According to GAM, Sn4C2AsSe [P-6m2] has a calculated bandgap of 0.0 eV.
At the r²SCAN level, PtPd2Sn [P4/mmm] shows a formation energy from the elements of -0.5 eV per atom.
At the r²SCAN level, CoPtCu3Al3 [P4mm] shows a DOS near EF (about ±0.2 eV) of 0.249 states/eV per atom, a spin polarisation of the electronic states near the Fermi level of 15.51 %, an isotropic shear modulus μ (Hill approximation) of 64.87 GPa, an isotropic Young's modulus in the Voigt–Reuss–Hill (VRH) scheme of 172.1 GPa, a single-crystal elastic constant C11 of 195.4 GPa and a single-crystal elastic constant C12 of 147.7 GPa.
According to r²SCAN+D3(BJ), C15H7Cl2N4O2 [P21/c] (at 1 GPa) has a minimum optical phonon frequency ω_min at the Γ point (imaginary modes negative) of 26.86 cm⁻¹.